Simulation summary

We ran PBEsol on monoclinic AsCsH<sub>2</sub> (space group Cm, No. 8) and found that its hole mass (harmonic mean over directions) is 1.287 m_e. We ran r2SCAN+SOC on Cl at the S position (ClS) (site 1 of 3) in monoclinic Nb<sub>2</sub>PdS<sub>6</sub> (space group C2/m, No. 12) (16.7% Cl-doped) and found that its density of states within about 0.4 eV of the Fermi level is 0.325 states/eV per atom. When a neutral S vacancy (VS) (next to 2 Ti and 1 W) in orthorhombic MoS<sub>8</sub>TiW<sub>2</sub> (space group Pmm2, No. 25) (24-atom host supercell, chemical potentials taken from the elemental phases) is calculated with r2SCAN+D3(BJ), the defect formation energy is 2.31 eV. We ran PBEsol on BaCaAu2 (space group Fm-3m) and found that its energy of formation is -0.64 eV/atom. We ran PBEsol on a neutral Cu vacancy in Ti5CuAl4 (space group P4/mmm) (40-atom cell) and found that its density of states within about 0.4 eV of the Fermi level is 0.933 states/eV per atom. We ran HSE06 on the (110) surface of La2AuP2O (space group C2/m) (8.0 Å film) (remark: doubtful: it includes the strain energy of another functional's geometry) and found that its surface energy is 1.09 J/m2. When tetragonal CaNi<sub>4</sub>Sn<sub>2</sub> (space group I4/mcm, No. 140) is calculated with PBEsol, the volume is 16.0 Å³/atom. We ran PBEsol on cubic AlMgRh<sub>2</sub> (space group Fm-3m, No. 225) and found that its computed band gap is 0.00 eV.